{"compound": "Al2SSe2 quintuple layer of α-In2Se3 type (Se-Al-S-Al-Se from the top)", "system": "centred-middle-anion AbCaB structure with octahedral metals, clamped to the polar lattice", "method": "r²SCAN+rVV10", "remark": "not checked against measurements", "ΔE relative to the polar phase [meV per 5-atom cell]": 458.91}
{"compound": "In2S3 (monolayer, structure type α-In2Se3)", "system": "at +1% biaxial strain, in a form with sixfold metals and the middle anion off-centre, on the polar form's lattice", "method": "r²SCAN+rVV10", "remark": "not checked against measurements", "ΔE relative to the polar phase [meV per 5-atom cell]": 2.90}
{"compound": "monolayer AlGaSSe2 in the α-In2Se3 structure (bottom to top: Se-Al-S-Ga-Se)", "system": "polar form = fourfold metal below, reversed form = fourfold metal above, evaluated at the polar form's lattice", "method": "PBEsol", "remark": "not checked against measurements", "ΔE relative to the polar phase [meV per 5-atom cell]": -375.90, "step in the planar-averaged electrostatic potential, upper vacuum minus lower [V]": 1.830}
{"compound": "α-In2Se3-type monolayer of Ga2SSe2 (S-Ga-Se-Ga-Se from the bottom)", "system": "AbBaC-stacked and polar, strained to the lattice of the polar form, which has its tetrahedral metal below", "method": "r²SCAN+rVV10", "remark": "not checked against measurements", "ΔE relative to the polar phase [meV per 5-atom cell]": 2.40}
{"compound": "α-In2Se3-type monolayer Ga2Se2Te (Se-Ga-Se-Ga-Te, bottom to top)", "system": "AbCaB structure with sixfold metals and centred central anion on the polar form's lattice, measured from the polar form whose fourfold metal lies below", "method": "LDA", "remark": "not checked against measurements; rough, as the gap is nearly or fully closed; the gap closes away from the polar form, so it's sensitive to the k-mesh", "ΔE relative to the polar phase [meV per 5-atom cell]": 331.40}
{"compound": "an α-In2Se3-type monolayer of Al2Se3", "system": "in a form that is polar, but stacked as AbBaC, on its own relaxed lattice", "method": "r2SCAN", "remark": "not checked against measurements", "ΔE relative to the polar phase [meV per 5-atom cell]": 0.02}
{"compound": "monolayer AlInS2Se in the α-In2Se3 structure (bottom to top: S-Al-Se-In-S)", "system": "AbBaC-stacked polar form on its own relaxed lattice, the reference polar form having its fourfold metal below", "method": "PBEsol", "remark": "not checked against measurements", "ΔE relative to the polar phase [meV per 5-atom cell]": -12.94}
{"compound": "In2Se2Te quintuple layer of α-In2Se3 type (Se-In-Te-In-Se from the top)", "system": "in a form with sixfold metals and the middle anion off-centre, on the polar form's lattice", "method": "r2SCAN", "remark": "not checked against measurements", "ΔE relative to the polar phase [meV per 5-atom cell]": -8.88}
{"compound": "an α-In2Se3-type monolayer of Al2Se2Te (Se-Al-Te-Al-Se from the bottom)", "system": "in a form that is polar, but stacked as AbBaC, on its own relaxed lattice", "method": "r²SCAN+rVV10", "remark": "not checked against measurements; the gap closes away from the polar form, so it's sensitive to the k-mesh", "ΔE relative to the polar phase [meV per 5-atom cell]": -14.95}
{"compound": "an α-In2Se3-type monolayer of AlInTe3 (Te-Al-Te-In-Te from the bottom)", "system": "the polar form is the one with its fourfold metal below, in a form with sixfold metals and the middle anion centred (AbCaB), on its own relaxed lattice", "method": "LDA", "remark": "not checked against measurements; the gap closes away from the polar form, so it's sensitive to the k-mesh", "ΔE relative to the polar phase [meV per 5-atom cell]": -0.11}
{"compound": "an α-In2Se3-type monolayer of Ga2S3", "system": "in a form with sixfold metals and the middle anion off-centre, on the polar form's lattice", "method": "LDA", "remark": "not checked against measurements", "ΔE relative to the polar phase [meV per 5-atom cell]": 127.86}
{"compound": "an α-In2Se3-type monolayer of GaInTe3 (Te-Ga-Te-In-Te from the bottom)", "system": "the polar form is the one with its fourfold metal below, in a form that is polar, but stacked as AbBaC, on its own relaxed lattice", "method": "PBEsol", "remark": "not checked against measurements; the gap closes away from the polar form, so it's sensitive to the k-mesh", "ΔE relative to the polar phase [meV per 5-atom cell]": 14.71}